1. ordered In0.75Al0.25P (#121), Zn replacing In (site 1 of 2), 1 of 12 replaced: HSE06 (remark: doubtful: it includes the strain energy of another functional's geometry) substitution energy 1.17 eV
2. monoclinic BaBiO3 (C2/m), W substituting for Bi (site 2 of 2), 1 in 6: HSE06 (remark: doubtful: it includes the strain energy of another functional's geometry) substitution energy -5.26 eV
3. Mg6LaCu2 (#123), Cd replacing Mg (site 2 of 3), 1 of 24 replaced: PBEsol substitution energy -0.34 eV
4. Sr5Au4Ge (#123), Ba replacing Sr (site 3 of 3), 1 of 20 replaced: MACE-MPA-0 (machine-learned potential) substitution energy 0.13 eV
5. BaNiO3 (barium nickel trioxide) (#186), Mo replacing Ni, 1 of 6 replaced: PBEsol (remark: doubtful) substitution energy -3.90 eV
6. CaPtZnAl2 (#107), Mg replacing Zn, 1 of 9 replaced: optPBE-vdW (remark: doubtful: it includes the strain energy of another functional's geometry) substitution energy 0.67 eV
7. ordered Mg0.125Cd0.875Te (#160), Se replacing Te (site 2 of 8), 1 of 24 replaced: SevenNet-0 (machine-learned potential) substitution energy -0.24 eV
8. SiC2N4 (#224), Au replacing Si, 1 of 8 replaced: HSE06 substitution energy 11.26 eV
9. Pd2Au2Al (#139), Zn replacing Al, 1 of 5 replaced: PBEsol substitution energy 0.84 eV
10. Pd6Sn2Te (#189), Pb replacing Pd (13-fold site), 1 of 18 replaced: r²SCAN+rVV10 (remark: doubtful: it includes the strain energy of another functional's geometry) substitution energy 1.81 eV
11. HfSn3S2Se6 (#6), As replacing S (next to 1 Hf and 2 Sn), 1 of 4 replaced: r²SCAN+D3(BJ) substitution energy 2.14 eV
12. ZrTiPd2Cu2In2 (#115), Sc replacing Zr, 1 of 4 replaced: PBEsol substitution energy -0.30 eV
13. LaPtPdIn (#187), Au replacing Pt, 1 of 8 replaced: PBEsol substitution energy 0.40 eV
14. Mg4IrPtAl2 (#187), Ag replacing Pt, 1 of 4 replaced: r²SCAN+SOC (remark: doubtful) substitution energy 2.43 eV
15. CdSiAs2 (P-4m2), In substituting for Si, 1 in 8: PBEsol substitution energy -0.44 eV
16. CuPS3 (#136), Si replacing P, 1 of 8 replaced: PBEsol substitution energy -1.00 eV